tetragonal CuBe2GaSe4 (No. 82), temperature: 300 by r2SCAN+rVV10 => lattice thermal conductivity along [001] at 300 K obtained by solving the BTE with r2SCAN force constants 15.61 W/m·K
Tl2LuSc5Te10 (Pm) by r²SCAN => highest principal lattice thermal conductivity (LTC) at 300 K from an r2SCAN phonon BTE calculation 0.69 W/m·K
KAl3SnP4 (P3m1), (0001) surface by r2SCAN+rVV10 (remark: may be polar) => surface energy σ 0.50 J/m²
orthorhombic Ca4ZnSi7 (No. 42) by r²SCAN => volume per atom 20.5 Å³/atom